Calculations on ZrAg2Cs2S3Se (space group P1) with GGA-PBEsol yield an elastic Debye temperature of 190.7 K.